1. Cu2PdAuSn2 [P4/nmm]: DFT (PBEsol) formation energy -0.20 eV per atom
2. ordered Ba0.5Sr0.5TiO3 [P4mm, tetragonal], +0.8% biaxial strain in the (001) plane: DFT (PBEsol) strain normal to the (001) plane -0.793 %